1. tetragonal BaTiO3 (space group P4mm), interstitial Au: r²SCAN (remark: the perfect host is probably unstable at 0 K) d_min(Au–O), q = +3 1.99 angstrom, d_min(Au–O), q = +1 1.95 angstrom